theta-Al2O3 (space group C2/m), Si on Al's site next to Si on Al's site, charge +1, spin 1/2, on the Al site with 4 O at a mean 1.77 Å and the Al site with 4 O at a mean 1.77 Å, about Cs symmetry, nucleus: Al with 6 O at 1.86 to 2.06 Å, 3.43 Å from the atom with the most spin, mean of 2 alike by DD-PBE0 on HSE06 geometries (remark: this charge is never the stable one; the isotropic part lacks core polarization) => isotropic ²⁷Al hyperfine coupling a 17.6 MHz, axial ²⁷Al hyperfine coupling b (A∥ = a + 2b) 1.29 MHz
wurtzite aluminum nitride, Mg–Zr complex (MgAl–ZrAl), charge +1, spin 1/2, about Cs symmetry, nucleus: Al with 4 N at 1.89 to 1.90 Å, 2.85 Å from the atom with the most spin by DD-PBE0 on HSE06 geometries (remark: rough, as it's sensitive to the k-mesh; the isotropic part lacks core polarization) => isotropic ²⁷Al hyperfine coupling a 9.08 MHz, axial ²⁷Al hyperfine coupling b (A∥ = a + 2b) 0.45 MHz
rutile tin dioxide, Al–Ga complex (AlSn–GaSn), charge -1, spin 1/2, about Cs symmetry, nucleus: Al with 6 O at 1.87 to 2.09 Å, part of the defect, 2.09 Å from the atom with the most spin by DD-PBE0 on HSE06 geometries (remark: the isotropic part lacks core polarization) => isotropic ²⁷Al hyperfine coupling a -13.2 MHz, axial ²⁷Al hyperfine coupling b (A∥ = a + 2b) 0.96 MHz